Calculated properties

When Re substituting for Mg in antifluorite Mg2Ge [Fm-3m] (1 in 16) is calculated with r2SCAN meta-GGA (remark: doubtful: the moment doesn't fit the electron count, so bands are partly filled on this k-mesh), the total spin magnetic moment of the cell is 2.034 μB and the maximum spin magnetic moment on a single atom is 1.348 μB.

When SnAsSe₃ [R3m, No. 160] is calculated with HSE06+D3(BJ), the computed energy band gap is 0.0 eV.

We ran HLE17 on a Pb substitutional on Fe (Pb_Fe) (site 2 of 2) in ordered Rb₀.₅K₀.₅FeSe₂ [C2, No. 5] (1 in every 8 substituted) and found that its total spin magnetic moment of the cell is 4.006 μB and its maximum spin magnetic moment on a single atom is 3.443 μB.

When In₃Ga₃STe₅ [Cm, No. 8] is calculated with r²SCAN+D3(BJ), the average spacing between adjacent layers is 7.559 Å.

When a potassium nitrite(001) slab [P2₁/c, No. 14] (16.8 Å slab) is calculated with DFT-LDA (remark: doubtful: it includes the strain energy of another functional's geometry), the specific surface energy is 0.2 J/m².

When a Hf substitutional on Ca (Hf_Ca) in ordered CaPd₂Ge₁.₅Si₀.₅ [C222, No. 21] (1 in every 6 substituted) is calculated with r2SCAN meta-GGA, the lattice parameter a is 5.907 Å, the lattice constant b is 5.974 Å, the c lattice constant is 10.25 Å, the doped-site bond distance d_avg, averaged over the 16 nearest neighbours is 3.229 Å and the relative change in mean atomic volume is -1.706 %.

We ran HISS on YZr₄Ru₅ [P4/mmm, No. 123] and found that its computed energy band gap is 0.0 eV.

We ran DFT (PBEsol) on LaCoRhPt₃ [Imma, No. 74] (remark: not the ground state) and found that its bulk elastic modulus is 182 GPa.